β-Si3N4(0001) surface with 6.0 NH2/nm² and 6.0 NH/nm², one impact of a neutral 50 eV Ar atom, incident along the normal, aimed at a point 0.1 Å from the highest Si atom, on a line that passes 0.52 Å from H 0.9 Å above the top and 0.98 Å from N at the top, slab at 0 K, at the moment of the greatest force on the projectile by r2SCAN+rVV10 on r2SCAN geometries (remark: not checked against measurements; one trajectory, not a mean) => potential energy relative to the slab at rest and the projectile at infinity 23.33 eV
amorphous InGaO_x (In/Ga = 2/1), O atom (bonded to 2 In and 1 Ga; 2.97 Å from the defect) at interstitial H (charge -1; as a hydroxyl; nearest metals In at 2.6 Å, In at 2.8 Å, In at 2.8 Å, In at 2.8 Å and Ga at 2.8 Å) by r2SCAN (remark: such values missed their lab check; a learned potential made the glass; metals trap two of the electrons, and in HSE06 such forms are almost never as stable as charge +1; includes a lasting rearrangement of the glass; the sign means little, as η is near 1) => ¹⁷O quadrupole coupling C_Q (eQV_zz/h) 3.44 MHz, EFG tensor asymmetry 0.92